DFT results

Crystal	Symmetry	Case	Functional	Remark	Computed band gap [eV]
Sc₃NiZn₂(100)	Cmmm	11.6 Å film	N12	-	0.0
La2CuSn6	Amm2	-	LDA	-	0.0
Zr4Se3Te5	Pm	-	rVV10	-	0.0
Zr2SeS	Pc	-	HSE03	doubtful: the gap is so narrow that the bands may be crossed or inverted	0.1